bilayer α-In₂Se₃ (tetrahedral sides facing away from each other) sliding from AbBcA BaCcB to AbBcA CbAaC stacking (layers pressed together at 1 GPa, registry given from bottom to top, anions as capital letters) was studied in LDA (remark: not checked against measurements; a layer's own planes slip at some shifts, so it may keep its form only by symmetry), where its shear domain wall energy γDW from the Frenkel-Kontorova model equals 0.850 eV/nm, its formation energy of a tensile domain wall within the FK model equals 1.581 eV/nm and its domain wall width w_tensile (FK model) equals 4.65 nm.
an antiparallel bilayer of SnS2 sliding from AbC AcB to AbC BaC stacking (sites lettered from the bottom, anions in capitals) was studied in LDA (remark: not checked against measurements), where its shear domain wall energy γDW from the Frenkel-Kontorova model equals 0.844 eV/nm, its formation energy of a tensile domain wall within the FK model equals 1.369 eV/nm and its domain wall width w_tensile (FK model) equals 5.20 nm.
antiparallel bilayer PtSe₂ sliding from AbC AcB to AbC BaC stacking (layers pressed together at 4 GPa, registry given from bottom to top, anions as capital letters) was studied in optB86b-vdW (remark: not checked against measurements; sensitive to the choice of valence shells), where its shear domain wall energy γDW from the Frenkel-Kontorova model equals 1.354 eV/nm, its formation energy of a tensile domain wall within the FK model equals 2.258 eV/nm and its domain wall width w_tensile (FK model) equals 3.02 nm.
antiparallel bilayer ZrSe₂ sliding from AbC AcB to AbC BaC stacking (layers pressed together at 4 GPa, registry given from bottom to top, anions as capital letters) was studied in optB86b-vdW (remark: not checked against measurements; sensitive to the choice of valence shells), where its shear domain wall energy γDW from the Frenkel-Kontorova model equals 1.027 eV/nm, its formation energy of a tensile domain wall within the FK model equals 1.616 eV/nm and its domain wall width w_tensile (FK model) equals 4.10 nm.